{"compound": "Mn4FeAl5", "space_group": "P4/mmm", "method": "DFT (PBEsol)", "electronic density of states near the Fermi level (within about 0.2 eV) [states/eV per atom]": 0.723, "spin polarization P close to the Fermi level [%]": -21.29, "isotropic shear modulus μ (Hill approximation) [GPa]": 71.05, "polycrystalline Young's modulus (Hill) [GPa]": 181.1, "elastic tensor component C11 [GPa]": 279.0, "elastic tensor component C12 [GPa]": 76.95}